When the hafnium self-interstitial in monoclinic hafnia (N↑ − N↓ equivalent to 0 μB at q = +2 and 1 μB at q = +1) is calculated with HISS (remark: this method missed its lab check), the (+/2+) level relative to the valence band maximum is 4.95 eV and the (+/2+) level's depth below the conduction band minimum is 1.62 eV.